First-principles data

Zr3N4 (space group Pnma) by r2SCAN => calculated smallest direct gap 1.460 eV [lab value: Zr3N4 (cubic (c-Zr3N4), I-43d): band gap 1.6 eV]
In5O8Sr (space group F-43m) by MACE-MPA-0 (machine-learned potential) => lowest optical phonon at the zone centre (negative if imaginary) 88.23 cm⁻¹